DFT results

| crystal | system | method | work function [eV] |
|---|---|---|---|
| Sr₂CoO₂I₂ | ultrathin sheet | PBEsol | 4.71 |
| TaS₂ | ultrathin sheet, biaxial in-plane strain ε = +1.2% | PBE | 6.06 |